compound	symmetry	case	functional	remark	result	observed
CaZrF6	P42/m	-	r²SCAN	-	total magnetic moment per atom 0.00 Bohr magnetons per atom	-
wurtzite GaAs	P63mc	-	r2SCAN+rVV10	-	CBM effective mass 0.09 m0	GaAs (F-43m): electron mass = 0.067 m_e (bulk)
Mg2Ti2AlB10	P6/mmm, No. 191	-	r²SCAN	-	resistivity ρ at 300 K 6.6 uOhm cm	-
cesium hexafluorotantalate	Cmmm, No. 65	-	r²SCAN	without LO-TO splitting	highest phonon wavenumber at q = 0 (without LO–TO splitting) 691 cm⁻¹	-
CdCN2	R-3m	-	r²SCAN	-	conduction-band density of states effective mass 0.76 m0; effective electron mass mn* in the direction of lowest mass 0.68 m0; maximum directional electron effective mass 0.70 m0; energy separation to the next conduction band at the CBM 4.05 eV; density of states effective mass of holes mdh 5.61 m0; hole effective mass in the lightest direction 0.57 m0	-
InPo	Fm-3m	-	r2SCAN+rVV10	-	total magnetic moment per atom 0.00 Bohr magnetons per atom	-
BaIn2P2	P63/mmc	temperature: 300	Boltzmann equation in r2SCAN	-	average lattice thermal conductivity at 300 K from the Boltzmann transport equation with r2SCAN 6.52 W/m·K; off-diagonal share of the lattice thermal conductivity at 300 K from r2SCAN Boltzmann transport 1 %	-
Ba(IO3)(NO3)	Pmn21	-	HSE	-	theoretical VBM–CBM gap 4.77 eV	-
Pb3Sb2Te6	P2/m, No. 10	-	r²SCAN	-	high-frequency relative permittivity 22.68	-
LiTl	Pm-3m	wavelength: 532, thickness: 10	r2SCAN, from the optical spectrum	-	Drude plasma energy ħω_p 8.92 eV	-
LiIn2SbO6	Pmn21, No. 31	-	r²SCAN	-	CBM effective mass 0.30 m0	-
Rb2CdSiTe4	I-42m, No. 121	-	r2SCAN+rVV10	-	total magnetic moment per atom 0.00 Bohr magnetons per atom	-
RbTlO	C2/m	-	r²SCAN	-	electronic contribution to the dielectric constant from r2SCAN 4.59	-
NaCaVO4	Cmcm, No. 63	-	HSE	-	theoretical VBM–CBM gap 5.32 eV	-
Ta2Se3	P21/m, No. 11	-	r2SCAN, from the optical spectrum	-	Drude plasma energy ħω_p 2.04 eV	-
GeBr3Cl	P63mc, No. 186	-	rev-vdW-DF2	-	total magnetic moment per atom 0.00 Bohr magnetons per atom	-
LiScIn2F6	Fm-3m	-	an optimally tuned hybrid with spin-orbit coupling	-	theoretical VBM–CBM gap 5.48 eV	-
CsNaO2	P63/mmc, No. 194	-	r²SCAN	-	high-frequency relative permittivity 2.90; lowest optic-mode frequency ω_opt,min 38 cm⁻¹; max. Gamma-point phonon frequency (incl. LO/TO splitting) 817 cm⁻¹; frequency of Na vibrating in phase with its periodic images 204 cm⁻¹	-
Na2CdZnP2	P21/m	-	HSE	-	total magnetic moment per atom 0.00 Bohr magnetons per atom	-
Li3Al5	Cmmm	-	r²SCAN	-	average volume per atom 16.1 Å³/atom	-
Y2Se3	Cmcm	-	HSE	-	theoretical VBM–CBM gap 1.17 eV	-
LiSr2PdH5	P4mm, No. 99	-	r²SCAN	-	average volume per atom 12.4 Å³/atom	-
Hf3Ni4Bi4	P-43m, No. 215	-	r²SCAN	-	enthalpy of formation -0.33 eV per atom	-
NdInS2	R-3m, No. 166	no spin	r2SCAN+rVV10	-	enthalpy of formation -1.57 eV per atom	-
TiBeH	P4/nmm, No. 129	-	r²SCAN	-	total magnetic moment per atom 0.00 Bohr magnetons per atom	-
water	P42nm, No. 102	-	r2SCAN+rVV10	-	enthalpy of formation -1.06 eV per atom	H2O (ice, P63/mmc): formation enthalpy = -292.05 kJ/mol (298 K)
TiS	P63/mmc	-	PBEsol with the coupling to phonons	-	electronic specific heat coefficient γ 5.43 mJ/(mol K²)	-
La3MgBi5	P63/mcm, No. 193	-	r2SCAN+rVV10	-	volumetric mass density 9.06 g/cm3; formation energy with respect to competing phases 44 meV atom⁻¹; cohesive energy (E_coh) 3.92 eV per atom; D(EF) 0.58 per eV per atom	-
KCa2Cu2	P-6m2, No. 187	-	r²SCAN	-	resistivity ρ at 300 K 7.3 uOhm cm	-
CaRhH3	Pm-3m	-	r²SCAN	-	resistivity ρ at 300 K 1.9 uOhm cm	-
ScTi2N3	P-3m1, No. 164	-	r²SCAN	-	volumetric mass density 5.05 g/cm3; formation energy with respect to competing phases 0 meV atom⁻¹; cohesive energy (E_coh) 6.65 eV per atom; D(EF) 0.33 per eV per atom	-
Ac2ScAlO6	Fm-3m, No. 225	start: r²SCAN	GW (G₀W₀@r2SCAN)	-	theoretical VBM–CBM gap 5.68 eV	-